Computed values

- Hf₂ZrSnS₈ [C2/m]: HSE06+D3(BJ) calculated band gap E_g 1.51 eV
- (110) Zr₃Ag₅ surface [P4/mmm], 4.7-Å-thick slab: PBEsol near-Fermi-level density of states (DOS, window half-width ≈ 0.2 eV) 0.834 states/eV per atom
- La₆In₂N, (111)-oriented film, ~12 Å thick, indexed on the ordered crystal's axes, outermost In replaced by Ga: PBEsol near-Fermi-level density of states (DOS, window half-width ≈ 0.2 eV) 1.285 states/eV per atom
- (110) In₂SbBi surface [I4̄2d], 7.0-Å-thick slab: GW (G0W0 from r2SCAN) calculated lowest direct band-gap energy E_dir 1.032 eV
- L12 AuCu₃ [Pm3̄m], Au-site Ag (Ag_Au), substituted fraction x = 1/8: HSE06 substitution energy 0.52 eV
- Ti₃AlCN [P3̄m1], neutral N-site vacancy (V_N), 48-atom supercell: optPBE-vdW near-Fermi-level density of states (DOS, window half-width ≈ 0.4 eV) 0.448 states/eV per atom
- Rb2TeBr4I2 [I4/m]: r2SCAN V/N 39.0 Å^3/atom
- Y8Ge3PS4 [R-3m], neutral S-on-Ge antisite, 32-atom cell, from the pure elements: SevenNet-l3i5 (machine-learned potential) ΔE_f -2.52 eV
- Ta5W4Pd [P4/mmm]: PBEsol bulk modulus 252 GPa
- Cr₂Ta₂C₃ [P1̄], Ta-site Zr (Zr_Ta), substituted fraction x = 1/10: r2SCAN lattice parameter along the a axis 3.029 Å, b 5.168 Å, c 5.401 Å, average of the 5 shortest interatomic distances from the doping site 2.270 Å, volumetric strain based on volume per atom 0.956 %
- Ca₃SbBr₃ [Pm3̄m], neutral Br-site vacancy (V_Br), 28-atom cell, chemical potentials of the pure elements: HSE06 (remark: doubtful: it includes the strain energy of another functional's geometry) ΔE_f 4.27 eV
- (100) ordered Ga₀.₆Al₀.₄P surface [Imm2], 7.7-Å-thick slab: PBEsol γ_surf 0.93 J m-2
- Sc₂Sn₃Bi [I4₁/amd], neutral interstitial Sc (Scᵢ), 24-atom supercell: PBEsol near-Fermi-level density of states (DOS, window half-width ≈ 0.4 eV) 0.521 states/eV per atom
- Na8Cu5O10 [Cm]: HISS maximum local spin moment 0.724 Bohr magnetons
- Pd₁₃Te₃ [Fd3̄m], Te-site Se (Se_Te) (site 1 of 2), substituted fraction x = 1/6: HSE06 near-Fermi-level density of states (DOS, window half-width ≈ 0.4 eV) 0.442 states/eV per atom
- La₃ZnAlS₇ [P6₃], La-site Ca (Ca_La), substituted fraction x = 1/12: vdW-DF-cx calculated widest gap in the density of states around E_F 2.300 eV, calculated ε(lowest unoccupied) − ε(highest occupied) 0.000 eV